Calculations on a sheet of Fe$_{2}$NiTe$_{2}$ in #72 (2-layer) with LDA yield an E$_{vac}$ − E$_{F}$ of 4.3 eV.
Calculations on the (100) Co$_{5}$Ta surface in #65 (3.6 Å slab) with r2SCAN yield an E$_{vac}$ − E$_{F}$ of 4.3 eV.